Calculated properties

Q: What does DFT-LDA give for monoclinic Se3Cl2 (P2_1/c, No. 14) (uniaxial strain ε = +1.2% along [100]) (remark: doubtful)?
A: The effective mass of electrons is 1.03 m₀.

Task: estimate the WC result for tetragonal Ba2ZrSnO6 (P4/mmm, No. 123).
Answer: effective mass of electrons 0.38 m₀

Q: What does r²SCAN+D3(BJ) give for trigonal ordered GaSe0.25S0.75 (P3m1, No. 156) (+1% biaxial strain parallel to (0001)) (remark: doubtful)?
A: The effective mass of electrons is 0.52 m₀.

Q: What does GGA-PBEsol give for SnGeSiN4 (Pm) (-3.6% biaxial strain in the (100) plane, other dimensions held)?
A: The effective mass of electrons is 0.34 m₀.